Calculations on Mo3S2Cl6 (space group P3m1) with GGA-PBEsol yield a net magnetic moment μ of 0.0 μB per atom.

Calculations on Ta2SiB2 (space group P4/mbm) with GGA-PBE yield a net magnetic moment μ of 0.0 μB per atom.

With r²SCAN, we obtain for NaTl3 (space group #221) a net magnetic moment μ of 0.0 μB per atom.

Calculations on Li2BaGeSe4 (space group #121) with GGA-PBE yield a net magnetic moment μ of 0.0 μB per atom.

Calculations on ZrCoGe (space group #62) with r²SCAN yield a net magnetic moment μ of 0.0 μB per atom.

With r2SCAN+U, we obtain for K2Ni2F9 (space group #164) a net magnetic moment μ of 0.1 μB per atom.

Calculations on MgCoO2 (space group #123) with r2SCAN+U yield a net magnetic moment μ of 0.0 μB per atom.

Calculations on libethenite Cu2(PO4)(OH) with r²SCAN yield a net magnetic moment μ of 0.0 μB per atom.

Calculations on YAlSi (space group #189) with r²SCAN yield a net magnetic moment μ of 0.0 μB per atom.

With GGA-PBE, we obtain for ZnIn2Br4 (space group P21) a net magnetic moment μ of 0.0 μB per atom.

Calculations on CoB9N9 (space group R3m) with r²SCAN (remark: the magnetic order is undecided) yield a net magnetic moment μ of 0.1 μB per atom.

With r2SCAN+rVV10, we obtain for CsBrCl2 (space group Pa-3) a net magnetic moment μ of 0.0 μB per atom.